[GGA-PBEsol] SiO2(101) (α-cristobalite, 4.9 single silanols/nm²), band of the free O-H stretch of hydrogen-bonded OH2 bonded to Mg (one mode per cell) at the reacting site before the step Mg-O-H* + Hf(NMe2)4 → Mg-O-Hf(NMe2)3* + HNMe2 (earlier: MgCp2 binds at O-H and loses Cp as CpH, then H2O replaces the grafted group's Cp with OH, releasing CpH), 1.6 nm² surface cell (remark: such values missed their lab check in r2SCAN+rVV10; other bonds also changed, which the equation doesn't show): harmonic frequency ω = 3741 cm-1
[rev-vdW-DF2] otherwise H-covered Si(110), band of the umbrella of SiH3 bonded to Si (mixed with the umbrella of SiH3 bonded to Ge; one mode per cell) at the reacting site after the step Si2H6(g) → SiH3* + SiH3* (at two bonded surface atoms (bare Si and bare Ge)), 1.3 nm² cell (remark: the product may have lower forms): harmonic frequency ω = 847 cm-1
[rev-vdW-DF2] β-Si3N4(0001) functionalized with NH2 at 6.0/nm² and NH at 6.0/nm², band of the antisymmetric N-H stretch of NH2 bonded to Hf (the higher in wavenumber of 2 such; one mode per cell) at the reacting site before the step N-HfCl(NH2)2* + NH3 → N-Hf(NH2)3* + HCl (earlier: HfCl4 binds at N-H and loses Cl as HCl, then NH3 replaces the grafted group's Cl with NH2, releasing HCl (twice)), 1.5 nm² surface cell (remark: such values missed their lab check in r2SCAN+rVV10): harmonic frequency ω = 3476 cm-1
[PBEsol at r2SCAN's lattice] GaAs, N-Se pair (NAs–SeAs), charge +1, Cs symmetry, local vibrational mode: the highest of 3: harmonic wavenumber for a supercell of 64 lattice sites with single-k-point sampling = 454 cm-1
[r2SCAN+rVV10] bare Rh(111), band of the antisymmetric C-H stretch of CH3 bonded to C (mixed with the symmetric C-H stretch of CH2 bonded to C and Rh; the 2nd highest in wavenumber of 3 such; one mode per cell) at the reacting site after the step ZnEt2 → ZnEt* + Et*, 1.0 nm² cell (remark: such values missed their lab check in r2SCAN+rVV10; the product may have lower forms): harmonic frequency ω = 2994 cm-1, anharmonic wavenumber ν̃_anh (Morse approximation) = 2854 cm-1, harmonic frequency of the deuterated isotopologue (D replacing H) = 2209 cm-1
[PBEsol at r2SCAN's lattice] bixbyite In2O3 (Ia-3, cubic), N-Ti pair (NO–TiIn), charge +2, C1 symmetry, local vibrational mode: the highest of 2, mainly a stretch of O-N (remark: its lab check passed, but had no case like this): harmonic frequency ω = 819 cm-1
[r²SCAN] GaN, Al-Be pair (AlGa–BeGa), charge 0, Cs symmetry, local vibrational mode: the 2nd highest of 8 (remark: may lie within the host's longitudinal optical band): harmonic frequency ω = 751 cm-1
[PBEsol at r2SCAN's lattice] wurtzite ZnO (P63mc), Li on Zn's site next to interstitial Li, charge 0, Cs symmetry, local vibrational mode: the highest of 8, shared by the defect's Li and Li (remark: its lab check passed, but had no case like this; the structure may be metastable in r2SCAN): harmonic frequency ω = 687 cm-1
[GGA-PBEsol] W(110) (clean), band of the antisymmetric W-O stretch of O bonded to Mo and two W (one mode per cell) at the reacting site after the step MoO2Cl2 → MoO2Cl* + Cl*, 1.1 nm² surface cell (remark: such values missed their lab check in r2SCAN+rVV10; the product may have lower forms): harmonic frequency ω = 326 cm-1
[r²SCAN] hexagonal GeO2, H interstitial defect (H_i), charge +1, C1 symmetry, local vibrational mode: the 3rd highest of 3, a bend or wag of H across its bond to O, in a phonon gap (remark: its lab check passed, but had no case like this): harmonic frequency ω = 691 cm-1, harmonic wavenumber after ¹⁶O → ¹⁸O isotopic substitution of one oxygen atom 0.99 Å from the defect's hydrogen = 688 cm-1
[RPBE at r2SCAN's lattice] GaSb, Be substituting for Ga (BeGa), charge -1, Td symmetry, local vibrational mode: the only one, 3-fold degenerate: harmonic wavenumber for a supercell of 64 lattice sites with single-k-point sampling = 440 cm-1
[rev-vdW-DF2] OH-terminated amorphous InGaZnO4 (6.9 OH nm⁻²), band of the antisymmetric Si-O stretch of O bonded to Ga and Si (mixed with the Ga-O stretch of O bonded to Ga and Si; one mode per cell) at the reacting site after the step O-H* + O-SiH3* → (O)2SiH2* + H2 (earlier: SiH3(NiPr2) binds at O-H and loses NiPr2 as HNiPr2), 1.2 nm² surface cell (remark: such values missed their lab check in r2SCAN+rVV10; one small patch, and a learned potential made the glass; the product may have lower forms): harmonic frequency ω = 939 cm-1
[HSE] 2H-WSe2 (P63/mmc, hexagonal), N-vacancy pair (NSe–VSe), 2H polytype, at the measured lattice, charge 0, C1 but nearly C3v symmetry, local vibrational mode: the 3rd highest of 3: harmonic frequency ω = 448 cm-1
[r²SCAN] monoclinic HfO2 (P21/c), Lu on Hf's site next to S on O's site, charge +3, at a 3-fold site of O, C1 symmetry, local vibrational mode: the 2nd highest of 2, mainly a stretch of O-S (remark: its lab check passed, but had no case like this; may lie within the host's longitudinal optical band): harmonic frequency ω = 850 cm-1, harmonic vibrational wavenumber after ³²S → ³⁴S isotopic substitution at the S atom of the defect = 843 cm-1
[rev-vdW-DF2] Ir(111) (clean), band of the umbrella of GeH3 bonded to Ir (one mode per cell) at the reacting site after the step GeH4 → GeH3* + H*, 1.0 nm² surface cell (remark: such values missed their lab check in r2SCAN+rVV10; the product may have lower forms): harmonic frequency ω = 746 cm-1
[r²SCAN] cubic diamond (C), C-C pair (C_i–C_i), charge -1, C1 symmetry, local vibrational mode: the 8th highest of 9 found about its light atoms, mostly of atoms other than the defect's C and C: harmonic frequency ω = 1406 cm-1, harmonic frequency with both ¹²C atoms of the defect replaced by ¹³C = 1400 cm-1
[r2SCAN+rVV10] 4H-SiC(0001):H (1 H per top Si), band of the antisymmetric C-H stretch of CH3 bonded to N (the 3rd highest in wavenumber of 3 such; 6 modes per cell) at the reacting site after the step Si-H* + Hf(NMe2)4 → Si-Hf(NMe2)3* + HNMe2, 1.0 nm² surface cell (remark: the product may have lower forms): intensity-weighted mean harmonic frequency = 2986 cm-1, anharmonic wavenumber ν̃_anh (Morse approximation) = 2854 cm-1, harmonic frequency of the deuterated isotopologue (D replacing H) = 2211 cm-1
[rev-vdW-DF2] Ru(0001) (clean), band of the skeletal bend at Ru bonded to C and 9 Ru (mixed with the skeletal bend at CH bonded to two C, Pt and Ru; skeletal bend at C bonded to three C and Pt; one mode per cell) at the reacting site after the step Pt(MeCp)Me3 → C9H15Pt* + H* (Pt(MeCp)Me3 dissociates at a C-H bond of the ring's methyl), 1.0 nm² surface cell (remark: such values missed their lab check in r2SCAN+rVV10; the product may have lower forms): harmonic frequency ω = 607 cm-1
[rev-vdW-DF2] Mo(110) (clean), band of the symmetric Mo-C stretch of C bonded to two C and two Mo (mixed with the symmetric Mo-C stretch of CH bonded to two C and two Mo; skeletal bend at CH bonded to two C and two Mo; one mode per cell) at the reacting site after the step C5H5* → C5H4* + H* (earlier: Cp is adsorbed alone), 1.1 nm² surface cell (remark: such values missed their lab check in r2SCAN+rVV10; the product may have lower forms): harmonic frequency ω = 395 cm-1
[HSE06 at r2SCAN's lattice] zinc-blende Si0.5Ge0.5, Ga-O pair (Ga_Si–O_i), an ordered alloy, charge -1, Cs symmetry, local vibrational mode: the highest of 3, mainly a stretch of Si-O: harmonic wavenumber for a supercell of 64 lattice sites with single-k-point sampling = 1023 cm-1
[rev-vdW-DF2] Al2O3(0001) (α phase, bare surface), band of the antisymmetric Al-O stretch of O bonded to three Al and Hf (mixed with the symmetric Hf-O stretch of O bonded to three Al and Hf; Al-O stretch of O bonded to three Al and Hf; the higher in wavenumber of 2 such; one mode per cell) at the reacting site before the step HfCl3* → HfCl2* + Cl* (earlier: HfCl4 dissociates at its bond to Cl), 1.4 nm² surface cell (remark: such values missed their lab check in r2SCAN+rVV10; other bonds also changed, which the equation doesn't show): harmonic frequency ω = 778 cm-1
[PBEsol at r2SCAN's lattice] anatase TiO2, Y-H pair (Y_Ti–H_i), charge 0, C1 but nearly Cs symmetry, local vibrational mode: the 2nd highest of 2, a bend or wag of H across its bond to O: harmonic frequency ω = 877 cm-1
[RPBE at r2SCAN's lattice] CdTe, P-H pair (P_Te–H_i), charge 0, C3v symmetry, local vibrational mode: the highest of 4, mainly a stretch of P-H (remark: the structure may be metastable in r2SCAN): harmonic wavenumber for a supercell of 64 lattice sites with single-k-point sampling = 2267 cm-1
[RPBE at r2SCAN's lattice] zinc-blende ZnS, Al-Na pair (AlZn–NaZn), charge 0, Cs symmetry, local vibrational mode: the highest of 5 found about its light atoms, mainly a stretch of S-Al (remark: the defect has a further local mode, which wasn't calculated): harmonic wavenumber for a supercell of 64 lattice sites with single-k-point sampling = 471 cm-1